First-principles data

At the r²SCAN+U level, GdVO3 (gadolinium vanadium oxide) (P-1) shows a stiffness matrix element C24 of -10.0 GPa, a stiffness matrix element C25 of -16.2 GPa, a stiffness matrix element C26 of 2.1 GPa, a stiffness matrix element C34 of -3.7 GPa, a stiffness matrix element C35 of -6.6 GPa and a stiffness matrix element C36 of -0.7 GPa.
At the r²SCAN+U level, Sr2FeTeO6 (P-1) shows a stiffness matrix element C45 of 1.8 GPa, a stiffness matrix element C46 of -8.9 GPa and a stiffness matrix element C56 of 5.9 GPa.
At the r2SCAN level, Sc2ZrAgN (scandium zirconium silver nitride) (P4/mmm) shows a stiffness matrix element C11 of 220 GPa, a stiffness matrix element C12 of 83.2 GPa, a stiffness matrix element C13 of 67.8 GPa, a stiffness matrix element C33 of 281 GPa, a stiffness matrix element C44 of 76.8 GPa and a stiffness matrix element C66 of 66.7 GPa.
At the r2SCAN level, In2S3 (P21/m) shows a stiffness matrix element C11 of 57.0 GPa, a stiffness matrix element C12 of 23.9 GPa, a stiffness matrix element C13 of 7.4 GPa, a stiffness matrix element C22 of 84.4 GPa, a stiffness matrix element C23 of 15.4 GPa and a stiffness matrix element C33 of 59.2 GPa.
At the r2SCAN level, La2Ge2Si (C2/m) shows a stiffness matrix element C46 of 8.8 GPa.
According to r2SCAN, ScZrGa (Fmmm) has a stiffness matrix element C11 of 134 GPa, a stiffness matrix element C12 of 54.0 GPa, a stiffness matrix element C13 of 69.7 GPa, a stiffness matrix element C22 of 162 GPa, a stiffness matrix element C23 of 50.3 GPa and a stiffness matrix element C33 of 162 GPa.
According to r2SCAN, β-Cu3Sb (remark: elastically unstable) has a stiffness matrix element C11 of 82.8 GPa, a stiffness matrix element C12 of 127 GPa and a stiffness matrix element C44 of 13.5 GPa.
According to r²SCAN+rVV10, Ge(BF4)2 (C2) has a stiffness matrix element C11 of 56.9 GPa, a stiffness matrix element C12 of 11.4 GPa, a stiffness matrix element C13 of 27.4 GPa, a stiffness matrix element C22 of 44.3 GPa, a stiffness matrix element C23 of 10.7 GPa and a stiffness matrix element C33 of 45.5 GPa.
At the r2SCAN level, BaAg4Al4 (P42/nmc) shows a stiffness matrix element C11 of 80.4 GPa, a stiffness matrix element C12 of 66.2 GPa, a stiffness matrix element C13 of 53.3 GPa, a stiffness matrix element C33 of 142 GPa, a stiffness matrix element C44 of 15.2 GPa and a stiffness matrix element C66 of 34.1 GPa.
According to r2SCAN, NbZn2 (P63/mmc) has a stiffness matrix element C11 of 281 GPa, a stiffness matrix element C12 of 84.0 GPa, a stiffness matrix element C13 of 95.0 GPa, a stiffness matrix element C33 of 282 GPa and a stiffness matrix element C44 of 86.4 GPa.
According to r²SCAN+rVV10, SnAu2BaSe3S (P1) has a stiffness matrix element C24 of -6.9 GPa, a stiffness matrix element C25 of 0.7 GPa, a stiffness matrix element C26 of -3.6 GPa, a stiffness matrix element C34 of -3.9 GPa, a stiffness matrix element C35 of 5.8 GPa and a stiffness matrix element C36 of 2.2 GPa.
According to r2SCAN, LiAg3Ru2O6 (C2/m) has a stiffness matrix element C44 of 13.4 GPa, a stiffness matrix element C55 of 13.9 GPa, a stiffness matrix element C66 of 53.2 GPa, a stiffness matrix element C15 of 5.4 GPa, a stiffness matrix element C25 of -4.2 GPa and a stiffness matrix element C35 of 1.0 GPa.
At the r²SCAN+rVV10 level, C26H22N4O6 (P-1) shows a stiffness matrix element C44 of 9.8 GPa, a stiffness matrix element C55 of 4.8 GPa, a stiffness matrix element C66 of 5.2 GPa, a stiffness matrix element C14 of -0.7 GPa, a stiffness matrix element C15 of 2.1 GPa and a stiffness matrix element C16 of 0.5 GPa.
According to r2SCAN, CuInZrSe3 (copper indium zirconium selenide) (Cmcm) has a stiffness matrix element C11 of 98.1 GPa, a stiffness matrix element C12 of 19.9 GPa, a stiffness matrix element C13 of 13.7 GPa, a stiffness matrix element C22 of 48.5 GPa, a stiffness matrix element C23 of 15.8 GPa and a stiffness matrix element C33 of 118 GPa.
At the r²SCAN+rVV10 level, AlNSBr3 (P21/c) shows a stiffness matrix element C11 of 42.7 GPa, a stiffness matrix element C12 of 9.7 GPa, a stiffness matrix element C13 of 7.8 GPa, a stiffness matrix element C22 of 18.5 GPa, a stiffness matrix element C23 of 9.6 GPa and a stiffness matrix element C33 of 16.9 GPa.
According to r²SCAN+rVV10, C10H6Cd2O10 (C2/c) has a stiffness matrix element C44 of 10.6 GPa, a stiffness matrix element C55 of 12.9 GPa, a stiffness matrix element C66 of 29.6 GPa, a stiffness matrix element C15 of -17.2 GPa, a stiffness matrix element C25 of -0.7 GPa and a stiffness matrix element C35 of -2.7 GPa.
At the r²SCAN+rVV10 level, C5H4CdN10 (P-1) shows a stiffness matrix element C11 of 33.7 GPa, a stiffness matrix element C12 of 10.0 GPa, a stiffness matrix element C13 of 9.2 GPa, a stiffness matrix element C22 of 27.2 GPa, a stiffness matrix element C23 of 13.3 GPa and a stiffness matrix element C33 of 20.6 GPa.
At the r2SCAN level, Ti8CN2 (C2/m) shows a stiffness matrix element C46 of -6.4 GPa.
At the r2SCAN level, Ti3CuC (Cmcm) shows a stiffness matrix element C44 of 80.3 GPa, a stiffness matrix element C55 of 87.7 GPa and a stiffness matrix element C66 of 72.8 GPa.
According to r2SCAN, intermetallic CaPt3Ga2 (P6/mmm) has a stiffness matrix element C11 of 240 GPa, a stiffness matrix element C12 of 79.6 GPa, a stiffness matrix element C13 of 103 GPa, a stiffness matrix element C33 of 305 GPa and a stiffness matrix element C44 of 64.7 GPa.
At the r2SCAN level, Zn2Sn3O8 (C2/m) shows a stiffness matrix element C44 of 75.5 GPa, a stiffness matrix element C55 of 48.3 GPa, a stiffness matrix element C66 of 47.4 GPa, a stiffness matrix element C15 of -7.4 GPa, a stiffness matrix element C25 of -25.7 GPa and a stiffness matrix element C35 of -36.5 GPa.
According to r²SCAN+rVV10, La8IrPt3Te4 (lanthanum iridium platinum telluride) (R-3m) has a stiffness matrix element C11 of 99.4 GPa, a stiffness matrix element C12 of 41.2 GPa, a stiffness matrix element C13 of 49.1 GPa, a stiffness matrix element C33 of 112 GPa, a stiffness matrix element C44 of 23.5 GPa and a stiffness matrix element C14 of -6.6 GPa.
According to r2SCAN, Ca2PtGe (calcium platinum germanide) (P21/m) has a stiffness matrix element C11 of 97.5 GPa, a stiffness matrix element C12 of 51.8 GPa, a stiffness matrix element C13 of 35.9 GPa, a stiffness matrix element C22 of 95.4 GPa, a stiffness matrix element C23 of 27.0 GPa and a stiffness matrix element C33 of 77.8 GPa.
At the r²SCAN+rVV10 level, Rb2SiS3 (C2/m) shows a stiffness matrix element C11 of 38.3 GPa, a stiffness matrix element C12 of 5.7 GPa, a stiffness matrix element C13 of 15.5 GPa, a stiffness matrix element C22 of 47.9 GPa, a stiffness matrix element C23 of 9.4 GPa and a stiffness matrix element C33 of 46.2 GPa.